Calculated properties

the reaction Ir(CH2CHCH2)3* → Ir(CH2CHCH2)2* + CH2CHCH2* on Ir(111) precovered with 3.1 CH2CHCH2 per nm², 1.61 nm² cell by rev-vdW-DF2 → length of the breaking Ir-C bond in the transition state 2.89 Å, rigid-slab imaginary frequency at the first-order saddle point, given as a positive number 72 1/cm, net charge on the adsorbate at the saddle point (Bader partitioning) -0.11 e, zero-point energy correction to the forward activation energy -0.03 eV